First-principles data

| formula | space group | system | theory | remark | result | experimental value |
|---|---|---|---|---|---|---|
| Na7LuSeS | P3m1, #156 | - | r²SCAN | - | B0 14 GPa | - |
| Cs2PbSi | I41cd, #110 | - | r²SCAN | - | cell volume per atom 43.7 A^3/atom | - |
| Pr3HfAs2F7 | R3m | - | HSE | 4f levels left out | theoretical Eg 0.53 eV | - |
| SbS2 | P21/c, #14 | - | r²SCAN+rVV10 | - | cell volume per atom 23.6 A^3/atom | - |
| Lu2Sc2SiBiTe2 | R-3m | - | r²SCAN | - | net spin moment 0.00 Bohr magnetons per atom | - |
| ZnHf2Zr3Ta2O16 | P-1, #2 | - | r²SCAN | - | shear modulus 102 GPa; E-modulus 263 GPa | - |
| TiSiO4 | Cmc21, #36 | - | r²SCAN | - | D_calc 3.50 g/cm³; energy relative to competing phases 139 meV per atom; atomisation energy per atom 6.49 eV/atom | - |
| AgZn2InTe4 | I-42m, #121 | temperature: 900, bands: hse06, carriers: electrons, doping: 19 | r²SCAN's bands fitted to HSE06's (with spin-orbit coupling) | - | E_CBM − E_VBM of the bands used (HSE06+SOC) 1.27 eV | - |
| Al2Ta6O11 | P-3m1 | - | r²SCAN | - | D_calc 9.86 g/cm³; energy relative to competing phases -9 meV per atom; atomisation energy per atom 7.23 eV/atom | - |
| OsO2 | P42/mnm, #136 | (110) face | r²SCAN | - | WF 5.05 eV | - |
| Ba2HgTe3 | Pnma, #62 | - | r²SCAN | - | cell volume per atom 38.3 A^3/atom | - |
| ordered Mg0.5Zn0.5Br2 | P21/c, #14 | - | r²SCAN | - | D_calc 3.96 g/cm³; energy relative to competing phases 38 meV per atom; atomisation energy per atom 2.76 eV/atom | - |
| Ag2Mg2CdTe4 | P-3m1, #164 | (10-12) face | r²SCAN+rVV10 | - | surface energy 0.44 J/m^2 | - |
| LuHO | Pnma, #62 | - | r²SCAN | - | shear modulus 74 GPa; E-modulus 188 GPa | - |
| Be18Al3CrO24 | P-31m, #162 | - | r²SCAN+U | - | D_calc 3.30 g/cm³; energy relative to competing phases 42 meV per atom | - |
| SrGe2O5 | Pnma, #62 | - | HSE | - | theoretical minimum vertical gap between the valence and conduction bands 4.60 eV | - |
| RuTeS | P213 | temperature: 300 | Boltzmann equation in PET-MAD, on a structure that the potential relaxed and DFT didn't | - | orientationally averaged κph at T = 300 K from the BTE with MLIP force constants 13.93 W/m·K; BTE-calculated κ_latt in the direction of easiest heat flow at 300 K (ML interatomic potential) 13.93 W/m·K; smallest principal value of the MLIP-based BTE lattice thermal conductivity tensor at 300 K 13.93 W/m·K; MLIP-based Boltzmann-transport lattice thermal conductivity anisotropy (highest/lowest direction) at 300 K 1.00; average lattice thermal conductivity without isotope scattering at 300 K from the Boltzmann transport equation with a machine-learned interatomic potential 14.59 W/m·K; average fractional linewidth Γ/ω at T = 300 K from the phonon BTE with an ML potential 0.37 % | - |
| LiLa2SbS5 | Pnma | - | r²SCAN | - | theoretical minimum vertical gap between the valence and conduction bands 1.00 eV | - |
| AuSbTe | C2/c, #15 | temperature: 600, bands: hse06, doping: 19 | Boltzmann transport with scattering in proportion to the density of states (r²SCAN's bands fitted to HSE06's, with spin-orbit coupling) | - | n-type Seebeck coefficient S (10¹⁹ cm⁻³, 600 K, DOS-proportional scattering) -307 μV K⁻¹; S (p = 10¹⁹ cm⁻³, T = 600 K, 1/τ ∝ DOS) 216 μV K⁻¹ | - |
| ordered KTa0.5Nb0.5O3 | R3m, #160 | - | r²SCAN | - | electronic part of the relative permittivity at the r²SCAN level 4.92 | - |
| NaNiIO6 | P312 | - | r²SCAN+U | - | D_calc 4.62 g/cm³ | - |
| NaTaS2 | P63/mmc | temperature: 300 | self-consistent phonons (a learned potential corrected by r²SCAN, on DFT's structure as the potential relaxed it when warm) | - | SCPH lowest static phonon frequency of the superlattice at 300 K with an interatomic potential corrected to the r2SCAN level 28 cm^-1; static-limit frequency of the lowest-lying mode that doubles the unit cell, from SCPH at 300 K with a machine-learned potential corrected to the r2SCAN level 28 cm^-1; static frequency of the lowest Γ-point optical phonon at 300 K from SCPH with an r2SCAN-corrected potential 42 cm^-1; vibrational anharmonicity σ at 300 K calculated by SCPH with an r2SCAN-corrected machine-learning force field 0.15; equilibrium volume at 300 K (SCPH, r2SCAN-corrected MLIP) 17.87 A^3/atom; SCPH lattice vibrational free energy at 300 K (r2SCAN-corrected machine-learned force field) 7.7 meV per atom | - |
| CaZrP2O8 | I-4m2 | temperature: 300, grain: 20 | Boltzmann equation in PET-MAD, on a structure that the potential relaxed and DFT didn't | - | orientationally averaged κph at T = 300 K from the BTE with MLIP force constants 11.56 W/m·K; BTE-calculated κ_latt in the direction of easiest heat flow at 300 K (ML interatomic potential) 15.85 W/m·K; smallest principal value of the MLIP-based BTE lattice thermal conductivity tensor at 300 K 9.41 W/m·K; MLIP-based Boltzmann-transport lattice thermal conductivity anisotropy (highest/lowest direction) at 300 K 1.69; average lattice thermal conductivity without isotope scattering at 300 K from the Boltzmann transport equation with a machine-learned interatomic potential 11.68 W/m·K; average fractional linewidth Γ/ω at T = 300 K from the phonon BTE with an ML potential 1.16 % | - |
| Ag2InRhO4 | P-31m | - | HSE | - | cell volume per atom 13.7 A^3/atom | - |
| Ta3C2 | R-3m, #166 | - | r²SCAN+rVV10 | - | formation energy from the elements -0.73 eV/atom | - |
| PbIn2O4 | Pnma, #62 | carriers: holes | HSE06 with spin-orbit coupling where it matters, at 300 K | - | density of states effective mass of holes calculated with the HSE06 hybrid functional 2.57 m₀ | - |
| HfNbB4 | P6/mmm, #191 | - | r²SCAN | - | phonon-limited resistivity at 300 K along the most conductive direction (r2SCAN) 6.38 μΩ cm; r2SCAN electrical resistivity anisotropy ratio (max/min) 1.21; Ziman resistivity ρe-ph at T = 77 K (r²SCAN) 0.49 μΩ cm; r2SCAN relative temperature coefficient of the electron-phonon resistivity, d(ln ρ)/dT, at 300 K 0.485 % per K; Drude momentum relaxation time at T = 300 K calculated with r²SCAN 14.6 fs; Drude plasma frequency calculated with r2SCAN 7.03 eV | - |
| PrNiO3 perovskite | Pnma, #62 | - | r²SCAN | 4f moments left out | net spin moment 0.20 Bohr magnetons per atom | - |
| MgIn | Fd-3m, #227 | - | r²SCAN | - | shear modulus 17 GPa; E-modulus 45 GPa | - |
| orthorhombic AgInS2 | - | - | r²SCAN+rVV10 | - | B0 62 GPa | AgInS2 (chalcopyrite, I-42d): bulk modulus 54.1 GPa |
| Ti4TaS5 | P-6m2, #187 | - | r²SCAN | - | logarithmic average phonon frequency ω_log in r2SCAN 23.6 meV; r2SCAN-calculated λ × mean-squared phonon energy 236 meV² | - |
| Tl3Cu5O4 | P21/c, #14 | - | r²SCAN+U | - | D_calc 7.60 g/cm³; energy relative to competing phases 33 meV per atom | - |